Calculated properties

- zinc-blende Si0.5Ge0.5 (F-43m, #216), substitutional Se on the Si site (Se_Si), an ordered alloy, charge +1, spin 1/2, about Td symmetry, nucleus: Ge with 3 Si at 2.38 to 2.39 Å and 1 Se at 2.60 Å, with the most spin, mean of 4 alike: HSE06 (remark: the isotropic part lacks core polarization) isotropic ⁷³Ge hyperfine constant -13.8 MHz, anisotropic ⁷³Ge hyperfine coupling constant b (A∥ = a + 2b) -6.32 MHz
- Al0.25Ga0.75N(0001)–Al2O3 interface structure, Ga atom (bonded to 1 H at 1.66 Å, 3 N at 1.97 to 2.04 Å and 1 O at 2.01 Å; bonded to the added H; 0.8 Å into the Al0.25Ga0.75N from the interface at the Ga face (0001) of Al0.25Ga0.75N) at interstitial H (charge -1; 0.3 Å into the amorphous Al2O3 from the interface at the Ga face (0001) of Al0.25Ga0.75N) in a stack: PBEsol ΔSCF on HSE06 geometries (remark: atoms' shifts narrowly missed their lab check; one small model of the interface; the glass has partly ordered) Ga 2p XPS chemical shift relative to the average binding energy inside defect-free Al0.25Ga0.75N -0.39 eV, Ga 2p initial-state shift with respect to the average binding energy in the interior of the Al0.25Ga0.75N without the defect -0.58 eV, ΔEB(Ga 2p), final-state component, referred to the average line inside the Al0.25Ga0.75N in the defect-free structure 0.19 eV
- shorted MIM capacitor with a wurtzite AlN(0001) dielectric and Pt(111) electrodes, 8 cation planes thick, fcc Pt strained to fit the film, abrupt single-domain model, with 1/3 N removed and 1/3 O added for each outermost cation at its top interface, at the bottom electrode: PBEsol with a finer k-mesh on r2SCAN+rVV10 geometries (remark: the same calculation in r2SCAN+rVV10 missed its lab check; an electrode reconstructed; includes any change in the interface's bonding) change in electron Schottky barrier height on polarization reversal (P away from minus toward the electrode) -0.05 eV
- reaction Rh(cod)(Cp)* + O* → Rh(cyclo[CCHCHCHCH])(cod)* + OH* on Rh(100), cod: 1,5-cyclooctadiene: RPBE//rev-vdW-DF2 activation barrier from reactants adsorbed at infinite separation 0.92 eV
- GaAs(110) surface, no adsorbates or surface termination groups, reaction AlMe3 → AlMe2* + Me* (dissociative adsorption), surface supercell of 1.35 nm²: r2SCAN+rVV10 Bader atomic charge Q(Ga) of the reacting atom in the transition-state structure 0.89 e, Bader atomic charge Q(As) of the reacting atom in the transition-state structure -1.18 e, Bader atomic charge Q(Al) of the reacting atom in the transition-state structure 2.30 e, Bader atomic charge Q(C) of the reacting atom in the transition-state structure -0.51 e
- a-GeSe2, reaction Se-Se + H2S → Se-SH + H-Se of one molecule with one Se-Se bond, at one 2.36 Å bond picked as typical, with the attacked Se bonded to 1 Ge and 1 Se, and the leaving Se to 1 Se and 1 Ge at an angle of 101° to the bond, before the molecule comes: r2SCAN+rVV10 (remark: a learned potential made the glass) q_Bader(attacked Se) -0.23 e, partial charge (Bader) on the leaving Se -0.23 e
- amorphous Hf0.5Zr0.5O2 on amorphous SiO2, O atom (bonded to 3 Zr at 2.02 to 2.12 Å; 2.8 Å from the defect's centre; 5.6 Å into the amorphous Hf0.5Zr0.5O2 from the interface) at interstitial H (charge -1; 3.0 Å into the amorphous Hf0.5Zr0.5O2 from the interface) in a stack: HSE06 (remark: one small model of the interface) ground-state IAO charge of O -0.75 e
- individual Pb atom on an uncovered InP(110) substrate: HSE06//r2SCAN+rVV10 (remark: the same calculation in r2SCAN+rVV10 missed its lab check on barriers) Ea for hopping along the fast-diffusion direction 0.411 eV, second-lowest directional hopping barrier for surface diffusion 0.895 eV
- amorphous oxide with a metal composition of In:Ga:Zn = 3:1:1, O atom (neighbours Ga at 1.81 Å (which has 4 O), Zn at 1.99 Å (4 O), In at 2.17 Å (5 O); 2.47 Å from the defect) at an O vacancy (charge +2; the missing O was bonded to 2 In, 1 Ga and 1 Zn; nearest metals Zn at 2.3 Å, In at 2.5 Å, In at 2.7 Å, Ga at 2.9 Å and In at 3.1 Å): r2SCAN (remark: not checked against measurements; a learned potential made the glass; without the cell's charged background, about 0.2 eV higher per unit of positive charge; with the core hole its sign may differ) O 1s BE shift (initial state only) vs. mean O BE of the defect-free film 0.26 eV, initial-state chemical shift of the O 1s XPS binding energy from the same atom's defect-free value 0.43 eV
- gallium zinc oxide (amorphous, 5 Ga per 1 Zn), O atom (neighbours Ga at 1.83 Å (which has 4 O), Ga at 1.84 Å (5 O), Zn at 2.03 Å (5 O)), sample from quench run 4, no defects, structurally rearranged to lower energy, line broadening of 1 eV, absolute energy scale set by the measured peak of ZnO: LAK with a full core hole on r2SCAN geometries (remark: not checked against measurements; a learned potential made the glass) O K-edge XAS peak cross-section (1st of 3 peaks) 1.20 Mb, oxygen K-edge photoabsorption cross section at peak 2 of 3 0.88 Mb, peak absorption cross section σ_peak at the oxygen K edge (3rd peak out of 3) 0.93 Mb
- alpha-cristobalite SiO2 (101) surface carrying 4.9 × 10¹⁴ single silanols/cm², band of the symmetric C-H stretch of CH3 bonded to Si (3 modes per cell) at the reacting site after the step O-H* + SiMe3(NMe2) → O-SiMe3* + HNMe2, simulation cell of 1.6 nm²: PBEsol (remark: not checked against measurements; the product may have lower forms; rough, from few k-points) IR intensity per cell summed over both in-plane directions 9.8 km/mol
- the reaction Ni(CH2CHCH2)2* → Ni(CH2CHCH2)* + CH2CHCH2* on Al/Ni-terminated NiAl(110) precovered with 5.3 C2H5 per nm², 0.94 nm² cell: harmonic transition-state theory on r2SCAN+rVV10//rev-vdW-DF2 (remark: the same calculation in rev-vdW-DF2 missed its lab check on clean surfaces' barriers; the layer has a lower arrangement that the search missed; the layer rearranges into a higher form than its reference, and a lower one may exist; may be too fast, as any rise to the separated fragments isn't counted) log10 of the forward rate constant in s⁻¹ at 200 °C -5.8, log10 of the forward rate constant in s⁻¹ at 300 °C -2.7, log10 of the forward rate constant in s⁻¹ at 400 °C -0.5, log10 γ (reaction probability per gas-phase collision with the surface, no blocking by the layer, 300 °C) -14.1